(100)-oriented TiVAs surface in No. 129, 7.1 Å thick film
functional: r²SCAN+D3(BJ)+SOC
surface energy: 2.5 J/m2

α-Pt<sub>2</sub>Si, Zn<sub>Pt</sub>, dopant: Zn, 3.12%
functional: r²SCAN
lattice constant a: 3.936 Å
lattice constant c: 5.990 Å
mean distance from the doped site to its 10 nearest neighbours: 2.701 Å
change in volume per atom: 0.131 %

SrTa2V2O11 in Cm, Se substituting for O (site 7 of 8), 1 in 22
functional: HSE06
mean distance from the doped site to its nearest neighbour: 2.280 Å
change in volume per atom: 4.441 %

Hf<sub>3</sub>Nb<sub>2</sub>C<sub>3</sub>N<sub>2</sub>, (110) thin film, ~9 Å thick, indexed on the ordered crystal's axes, outermost C replaced by Ge
functional: r²SCAN
density of states within about 0.2 eV of the Fermi level: 0.388 states/eV per atom

ZrSnS3Se in C2/m, Pb substituting for Sn (next to 4 S and 2 Se), 1 in 4
functional: HSE06
remark: doubtful: it includes the strain energy of another functional's geometry
substitution energy: 1.4 eV

La2Cu2GeSn in P-6m2
functional: r²SCAN+SOC
density of states within about 0.4 eV of the Fermi level: 0.430 states/eV per atom

SiGeBi<sub>6</sub>O<sub>14</sub> in No. 5
functional: HSE06
remark: doubtful: it includes the strain energy of another functional's geometry
formation energy: -1.3 eV/atom

Cd<sub>6</sub>S<sub>2</sub>SeTe<sub>3</sub> in No. 156, neutral Se<sub>Te</sub> (site 1 of 3), 36-site supercell
functional: r²SCAN
calculated widest gap near the Fermi level: 0.530 eV
calculated gap between filled and empty levels: 0.530 eV

InYGa in P-62m
functional: WC
remark: doubtful: it includes the strain energy of another functional's geometry
formation energy: -0.6 eV/atom

Hf<sub>2</sub>NbCr<sub>2</sub>C<sub>5</sub> in No. 160, neutral Hf<sub>Nb</sub>, 40-atom supercell, referenced to the pure elements
functional: PBEsol
formation energy: -0.8 eV

(11-20)-oriented SnGe<sub>4</sub>S<sub>4</sub>Te surface in No. 160, 7.8 Å thick film
functional: PBEsol
ionization energy: 4.8 eV

YPdAl<sub>5</sub> in No. 123, Ag<sub>Pd</sub>, 1/4 substitution
functional: SG4
substitution energy: 2.2 eV